Computed values

According to PET-OMat-S (machine-learned potential), As_Te in trigonal tellurium (space group P3₁21) (under +1.2% of biaxial strain in the (0001) plane, 1 in 27) (remark: doubtful: it includes the strain energy of another functional's geometry) has a substitutional energy of 0.4 eV.

At the PBE level, Ge_B in BAlSb₂ (space group R3m) (1 in 7) shows a cell length a of 4.119 Å, a lattice constant c of 20.45 Å, a ⟨d⟩ from the doped site to its 4 NNs of 2.780 Å and a volume change per atom of 3.719 %.